We ran DFT-r2SCAN on Si3C (space group R3m) (at a pressure of 5 GPa) (remark: doubtful: the k-mesh, or the interpolation on it, may be too coarse) and found that its volume is 14.1 A^3/atom.

We ran MACE-MPA-0 (machine-learned potential) on Cs2GaScO4 (space group P2/m) (remark: without LO-TO splitting) and found that its ω_max(Γ) is 488 cm-1.

When HfCoP (space group P-6m2) is calculated with DFT-HSE06, the Debye temperature (elastic) is 404.6 K.

When La3NOS2 (space group C2/m) is calculated with DFT-r2SCAN, the lowest Γ-point phonon frequency excluding acoustic modes (imaginary reported as negative) is 62.49 cm-1, the average electronic part of the relative permittivity is 5.592 and the long-wavelength refractive index n_∞ averaged over polarisation directions is 2.365.

Experiment gives BAs (F-43m) a bulk modulus of 142 GPa (cubic, single crystal). When cubic BAs (space group F-43m) is calculated with PET-OMAD-S (machine-learned potential), the bulk elastic modulus is 134 GPa.

When ordered Ti0.75Zr0.25 (space group Cmmm) (in the Sc3Zr lattice) is calculated with LDA (VWN), the magnetic moment per atom is 0.00 μB per atom.

We ran DFT (LDA) on LiPd2Sn (space group Fm-3m) and found that its density of states within about 0.2 eV of the Fermi energy is 0.387 states/eV per atom and its average band velocity magnitude at E_F is 8.823 10⁵ m/s.

We ran vdW-DF-cx on FeCo2Zn (space group Fm-3m) (remark: without LO-TO splitting) and found that its ω_max(Γ) is 273 cm-1.